Simulation summary

## LuZrTcZn in P4mm
GGA-PBEsol results
resistivity of a square wire of width 8 nm at room temperature: 31.9 μΩ-cm

## OsSb2Te in P2_1/c, element: Sb
r2SCAN+rVV10, harmonic results
1D u_rms(Sb) at 298 K (r2SCAN+rVV10): 0.069 angstrom